Calculated properties

RPBE//rev-vdW-DF2 gives the reaction Ti(N(CH3)2)* → Ti(CH3NCH2)* + H* on Al-terminated Al3Ti(110) (remark: this method puts whole depositions too far uphill; the program warned about an electronic state) an energy of reaction with all species adsorbed separately of 0.22 eV.
optB88-vdW//rev-vdW-DF2 gives the reaction cyclo[CH2CHCHCHCHCHCHCH]* → cyclo[CCHCH2CHCHCHCHCH]* + H* on Cu(111) (remark: not checked against measurements) an energy of reaction with all species adsorbed separately of 0.90 eV.